Computed values

Crystal	Symmetry	Functional	a [angstrom]	c [angstrom]	Theoretical density [g/cm3]	Average nearest-neighbour interatomic distance [angstrom]
V4InGeN2	No. 187	r2SCAN	3.002	12.61	7.074	2.191